At the HSE06 hybrid DFT level, a BaNiGe2(11-20) slab (R-3m) (8.1 Å thick film) shows a calculated energy band gap of 0.00 eV.
At the HISS+SOC level, a SrBeSbH(11-20) slab (P3m1) (16.8 Å thick film) shows a calculated energy band gap of 1.74 eV.